{"formula": "(001)-oriented Co2C surface", "sg": "Pnnm", "case": "7.1 Å thick", "xc": "DFT-LDA", "DOS within ~0.2 eV of EF [states/eV per atom]": 1.454}
{"formula": "(110)-oriented MnFePdNi surface", "sg": "P4mm", "case": "7.6 Å thick", "xc": "GGA-PBEsol", "vacuum work function [eV]": 4.53}
{"formula": "(110)-oriented zincblende AlSb surface", "case": "6.6 Å thick", "observed": "bulk AlSb (zincblende, F-43m): smallest direct gap = 2.3 eV (295 K, critical point E0, electroreflectance)", "xc": "r2SCAN+D3(BJ)", "calculated minimum direct band gap [eV]": 0.686}
{"formula": "Ti3Co3GeSi2", "sg": "P-62m", "xc": "DFT-LDA", "DOS within ~0.4 eV of EF [states/eV per atom]": 0.698}
{"formula": "(101)-oriented PtPb4 surface", "sg": "P4/nbm", "case": "6.7 Å thick", "xc": "r2SCAN+SOC", "vacuum work function [eV]": 3.89}
{"formula": "(0001)-oriented beta-Si3N4 surface", "case": "5.8 Å thick", "observed": "Si3N4 (phase not stated): mean surface energy = 1.8 J/m² (clean powder surface)", "xc": "r2SCAN+D3(BJ)", "remark": "doubtful: it includes the strain energy of another functional's geometry", "surface energy γ [J/m²]": 3.09}
{"formula": "NbMo3CN3", "sg": "P3m1", "xc": "GGA-PBEsol", "DOS within ~0.4 eV of EF [states/eV per atom]": 0.371}
{"formula": "zinc-blende GaAs", "sg": "F-43m", "case": "neutral Ga vacancy, 32-atom cell", "xc": "r²SCAN", "avg. 1NN radial relaxation around the defect (+ outward, − inward) [angstrom]": -0.140, "max. displacement of host atoms [angstrom]": 0.140}